First-principles data

When Ge4Si5C3 in P3m1 (+1.6% biaxial strain in the (0001) plane) is calculated with LAK, the electronic density of states near the Fermi level (within about 0.4 eV) is 0.064 states/eV per atom. We ran WC on In4Al2N3P3 in P3m1 and found that its electronic density of states near the Fermi level (within about 0.4 eV) is 0.079 states/eV per atom.